[r²SCAN] Hf4RhIr3 (I4/mmm, No. 139): average Hf Bader charge = 1.75 e, average Rh Bader charge = -1.19 e, average Ir Bader charge = -1.93 e